| Formula | Space group | Theory | Energy of formation [eV/atom] |
|---|---|---|---|
| LiLaGeP2 | Pmmm | SevenNet-0 (machine-learned potential) | -0.73 |